DFT results

Ga3Pd7 [C2/m], paired Ga-on-Pd and Pd-on-Ga antisites, charge: 0
functional: r²SCAN
formation energy of a pair of neighbouring anti-site defects: 1.26 eV